First-principles data

According to r²SCAN+rVV10, MnNiS$_{4}$ [C2/m] has a lattice constant a of 12.03 Å, a lattice constant b of 3.350 Å, a lattice constant c of 5.796 Å, a density of 3.915 g/cm³, a mean distance to the nearest neighbour of 2.279 Å and a β of the conventional cell of 118.6 °.
According to hybrid DFT (HSE06), the neutral point defect Cu$_{Au}$ (next to 1 Au, 1 Cu and 6 Sn) in CoAu$_{2}$CuSn$_{4}$ [P3m1] (pure-element reservoirs, 32-atom supercell) (remark: doubtful: it includes the strain energy of another functional's geometry) has a formation energy of 0.30 eV.
At the DFT (r2SCAN) level, the neutral point defect V$_{Li}$ in Ba$_{2}$LiOsO$_{6}$ [Fm-3m] (pure-element reservoirs, 40-atom supercell) (remark: doubtful: two programs disagree under PBEsol) shows a formation energy of 3.84 eV.
At the DFT (r2SCAN) level, the neutral point defect Cu$_{i}$ in PbCdBr$_{2}$I$_{2}$ [C2/m] (calculated in a cell of 36 atoms) shows a computed widest gap near the Fermi level of 2.345 eV and a computed gap between filled and empty levels of 0.000 eV.
According to DFT (LDA), Zr$_{2}$Co$_{2}$Al(1 0 0) surface [Immm] (6.0 Å thick film) has a density of states within about 0.2 eV of the Fermi level of 1.053 states/eV per atom.
According to rVV10, a V_H^{×} center (site 2 of 3) in monoclinic MnC6N6H8O2 [No. 12] (46 atoms per supercell, pure elements as reference) has a formation energy of 0.88 eV.
At the DFT (r2SCAN) level, Sc$_{6}$PtSe$_{5}$(0 1 0) surface [C2/m] (11.5 Å thick film) (remark: doubtful: the gap is so narrow that the bands may be crossed or inverted) shows a computed band gap of 0.04 eV.
According to DFT (r2SCAN), Nb substituting for Ta in TaO2 [I41/a] (1 in 8) has a lattice constant a of 9.689 Å, a lattice constant c of 5.963 Å, a mean distance from the doped site to its 6 nearest neighbours of 2.089 Å and a change in volume per atom of 0.052 %.
According to DFT (PBEsol), Sr4IrRuO8 [Cmmm] has a net magnetic moment of 0.12 μB per atom.
At the WC level, MnB$_{3}$ [C2/m] shows a density of states within about 0.4 eV of the Fermi level of 0.357 states/eV per atom, a spin polarisation near the Fermi level of -2.61 % and a largest spin moment on one atom of 0.927 μB.
According to DD-RSH-CAM, the neutral point defect O$_{i}$ in elpasolite Cs$_{2}$NaInBr$_{6}$ (calculated in a cell of 30 atoms) has a computed widest gap near the Fermi level of 4.682 eV and a computed gap between filled and empty levels of 4.682 eV.
At the WC level, ZnIn$_{4}$P$_{4}$S(11-20) surface [R3m] (4.1 Å thick film) shows an ionization potential of 5.42 eV.
According to DFT (r2SCAN), Be$_{3}$ZnTe$_{4}$ [P-43m] has a volume of 24.0 Å³ per atom.
At the DFT (PBEsol) level, SrRhAs [P2$_{1}$3] shows a lowest optical phonon at the zone centre (negative if imaginary) of 54.72 cm⁻¹.
According to PBEsol+DMFT, the (101) surface of Hf3Fe2In [P4/mmm] (11.7 Å film) has a largest lasting moment of a d shell in the paramagnet of 0.500 μB, a largest instantaneous moment of a d shell of 1.776 μB and a mass enhancement of the quasiparticles of 1.261.
At the DFT (r2SCAN) level, In2Ga2Al2AsSb5 [P1] shows a volume of 29.9 Å³ per atom.